{"formula": "MoVN2", "sg": "P-3m1, trigonal", "case": "biaxially strained by +2.4% in the (0001) plane, cell otherwise fixed", "xc": "MACE-MPA-0 (machine-learned potential)", "elastic strain energy [meV atom⁻¹]": 23.58, "average in-plane normal stress (+ tensile, − compressive) [GPa]": 15.47}
{"formula": "ordered InP0.5As0.5", "sg": "Cm, monoclinic", "case": "ε_biax = -0.8% in the (001) plane", "xc": "GFN1-xTB (tight binding)", "elastic strain energy [meV atom⁻¹]": 1.022, "average in-plane normal stress (+ tensile, − compressive) [GPa]": -0.767}
{"formula": "Zn2AsBr", "sg": "P3m1", "case": "-3% biaxial strain in the (11-20) plane", "xc": "PET-MAD-S 1.6 (machine-learned potential)", "elastic strain energy [meV atom⁻¹]": 8.132, "average in-plane normal stress (+ tensile, − compressive) [GPa]": -1.736}
{"formula": "BiAuNa4S4", "sg": "C2/m, monoclinic", "case": "uniaxial [010] strain of -2.4%", "xc": "PET-MAD-S 1.6 (machine-learned potential)", "elastic strain energy [meV atom⁻¹]": 3.259, "axial stress under uniaxial loading (tensile positive) [GPa]": -1.791}
{"formula": "ordered Cs0.5K0.5Br", "sg": "P-3m1, trigonal", "case": "ε_biax = -0.75% in the (0001) plane", "xc": "DFT (PBEsol)", "elastic strain energy [meV atom⁻¹]": 0.372, "average in-plane normal stress (+ tensile, − compressive) [GPa]": -0.168}
{"formula": "ordered Hf0.5Zr0.5Ni3", "sg": "P-6m2, hexagonal", "case": "ε_biax = -1.5% in the (10-10) plane", "xc": "PET-OMat-S (machine-learned potential)", "elastic strain energy [meV atom⁻¹]": 5.650, "average in-plane normal stress (+ tensile, − compressive) [GPa]": -4.787}
{"formula": "ordered In0.6Al0.4As", "sg": "Cm, monoclinic", "case": "ε_biax = -1.5% in the (100) plane", "xc": "DFT (PBE)", "elastic strain energy [meV atom⁻¹]": 4.310, "average in-plane normal stress (+ tensile, − compressive) [GPa]": -1.719}
{"formula": "W3MoSe5Te3", "sg": "P3m1", "case": "+4.5% shear strain between [11-20] and [0001]", "xc": "rev-vdW-DF2", "elastic strain energy [meV atom⁻¹]": 2.414, "shearing stress [GPa]": 0.704}